Task: estimate the DFT-PBEsol result for Sc3C (11-20) (space group R-3m, No. 166) (film 4.9 angstroms in thickness).
Answer: surface energy 1.63 J m⁻²